Calculated properties

cubic MnPt2Ga (Fm-3m, No. 225) / GGA-PBEsol / formation energy: -0.4 eV/atom
tetragonal GaPd6Te (P4/mmm, No. 123) / HSE / elastic constant C33: 205.9 GPa / elastic constant C44: 54.11 GPa / Poisson's ratio (Hill average): 0.365 / longitudinal speed of sound in a polycrystal: 4.461 km/s / transverse speed of sound in a polycrystal: 2.054 km/s / elastic Debye temperature: 275.9 K
tetragonal UPd5Al2 (I4/mmm, No. 139) / r²SCAN / formation energy: -0.8 eV/atom
monoclinic B5N3As2 (Cm, No. 8), (001) in-plane biaxial strain of +2%, no out-of-plane cell relaxation / GFN1-xTB (tight binding) / calculated smallest direct gap: 2.322 eV
rock-salt CsCl (Fm-3m, No. 225) / r²SCAN / Poisson's ratio (Hill average): 0.316 / longitudinal speed of sound in a polycrystal: 2.656 km/s / transverse speed of sound in a polycrystal: 1.378 km/s / elastic Debye temperature: 131.1 K [experimental value: CsCl (CsCl type, Pm-3m): longitudinal speed of sound 2.82 km/s (286 K, Hill average from single-crystal constants, ultrasonic pulse), transverse speed of sound 1.576 km/s (293 K, Hill average from single-crystal constants, ultrasonic pulse), Debye temperature 160.5 K (298 K, from elastic constants, Hill average from single-crystal constants); CsCl (cubic, Pm-3m): Poisson's ratio 0.27 (293 K, polycrystal average from single-crystal data)]
monoclinic BaGd2Te3 (C2/m, No. 12) / r²SCAN / formation energy: -1.7 eV/atom
L12 Pt3In, -0.8% [110] uniaxial strain / HSE / calculated band gap: 0.0 eV [experimental value: unstrained Pt3In (Cu3Au type, Pm-3m): band gap 0 eV (a metal, no gap)]
rhombohedral LiAl2TaO6 (R-3, No. 148) / LDA (remark: doubtful: it includes the strain energy of another functional's geometry) / formation energy: -3.1 eV/atom
HgSnN2 (I-42d) / MACE-MPA-0 (machine-learned potential) (remark: without LO-TO splitting) / highest zone-center phonon: 600 cm-1
Si3NbO8 (Cmmm) / MACE-MPA-0 (machine-learned potential) / volume: 9 Å³/atom
monoclinic SrPtSbAs (Pm, No. 6) / PET-OMAD-S (machine-learned potential) / volume: 24 Å³/atom
IrBiS (P213) / TASK / calculated band gap: 1.1 eV
C2HCl5 (P21/c) / HSE06+D3 / calculated band gap: 6.5 eV
tetragonal MgMnSn (P4/nmm, No. 129), ↑↓↑↓ spin stacking of (001) planes / GGA-PBEsol / magnetic moment: 0.0 μB/atom
monoclinic Ru2MoAl7Co (Cm, No. 8) / HSE / formation energy: -0.5 eV/atom
trigonal Rb2PdNiH6 (P-3m1, No. 164), constrained to the K2PdNiH6 lattice / TPSS / calculated smallest direct gap: 0.192 eV